Pt2Si3 in P63/mmc by r2SCAN => reflectance (450 nm) 41 %, reflectance (550 nm) 42 %, reflectance (633 nm) 46 %, reflectance (650 nm) 47 %
KCaC$_{2}$O$_{6}$ in C2/c, #15 by r2SCAN => computed whole band gap of the insulating spin 6.31 eV
C$_{13}$H$_{13}$CuKN$_{2}$O$_{3}$S in P-1, #2 by r²SCAN+rVV10 shifted to the HSE06 gap => refractive index at 589 nm (at 26° from c) 1.57, refractive index at 589 nm (at 36° from b) 1.85, refractive index at 589 nm (at 57° from b) 2.05
C$_{8}$H$_{20}$Cu$_{3}$N$_{2}$O$_{14}$P$_{4}$ in P-1, #2 by r²SCAN+rVV10 => electron mass (along b) 3.9 m_e, electron mass (at 3° from the normal to the ab plane) 46 m_e
C$_{6}$H$_{14}$N$_{8}$O$_{4}$S$_{2}$ in C2/c, #15 by r²SCAN+rVV10 => electron density of states mass 12 m_e, effective density of conduction states at 300 K 1e+21 per cm³, distance to the next conduction band 0.00 eV, hole mass 5.0 m_e, hole density of states mass 8.0 m_e, effective density of valence states at 300 K 5.7e+20 per cm³
Y3Cu2Al in P4/mmm by r2SCAN => shear modulus 37.4 GPa, Young's modulus 95.6 GPa, Poisson ratio 0.28, density 5.37 g/cm³, hydrostatic bulk modulus 71.3 GPa, universal anisotropy index 0.23
C$_{7}$H$_{8}$O$_{9}$PbS in P-1, #2 by r²SCAN+SOC => valence spin splitting 0.00 meV, valence spin splitting coefficient α 0.00 eV Å, conduction spin splitting 0.00 meV, conduction spin splitting coefficient α 0.00 eV Å
GaBiCa$_{2}$O$_{6}$ in P2$_{1}$/c, #14 by r2SCAN => field gradient Vzz (Ca) -2.68 ×10²¹ V/m², field gradient's asymmetry (Ca) 0.23, quadrupole coupling size (Ca) 2.64 MHz, highest NQR line (Ca) 0.562 MHz, field gradient Vzz (Bi) -4.81 ×10²¹ V/m², field gradient's asymmetry (Bi) 0.87
PbCuHo in P6$_{3}$/mmc, #194 by r2SCAN => electrons per atom (filled shells, Ho 5d) 2.1, band centre from the Fermi level (filled shells, Ho 5d) -2.39 eV, electrons per atom (filled shells, Cu 3d) 9.7, band centre from the Fermi level (filled shells, Cu 3d) -3.18 eV, electrons per atom (filled shells, Pb 6s) 1.5, band centre from the Fermi level (filled shells, Pb 6s) -9.47 eV
SnNi$_{5}$S in P4/mmm, #123 by r2SCAN => absorption of a small sphere in water (400 to 700 nm) 22 μm²/μm³, absorption of a small sphere in water (700 to 1350 nm) 5.2 μm²/μm³
Rh$_{2}$ScSi$_{2}$ in I4/mmm, #139 by r2SCAN => width of hyperbolic range 0.00 eV, mean interband ε2 from 800 to 2500 nm 31
Au$_{4}$Rh$_{3}$La$_{2}$ in Fmmm, #69 by r2SCAN => net spin moment (with spin-orbit coupling) 1.31 μB per formula unit
Al$_{4}$La$_{5}$Br$_{4}$ in I4/mcm, #140 by r²SCAN+rVV10 => mean Bader charge (La) 1.33 e, mean Bader charge (Al) -0.84 e, mean Bader charge (Br) -0.82 e
Au$_{3}$MgSr$_{2}$Ge$_{4}$ in P-4m2, #115 by r2SCAN => reflectance (450 nm) 39 %, reflectance (550 nm) 42 %, reflectance (633 nm) 47 %, reflectance (650 nm) 49 %
YRh4ZnGa2 in P4/mmm by r2SCAN => electrons per atom (filled shells, Y 4d) 2.2, band centre from the Fermi level (filled shells, Y 4d) -3.20 eV, electrons per atom (filled shells, Rh 4d) 8.5, band centre from the Fermi level (filled shells, Rh 4d) -2.46 eV, electrons per atom (filled shells, Zn 3d) 10, band centre from the Fermi level (filled shells, Zn 3d) -7.12 eV
AlFeCrTi in F-43m, #216 by r2SCAN => energy above hull 4 meV/atom, cohesive energy 4.38 eV/atom, density 5.71 g/cm³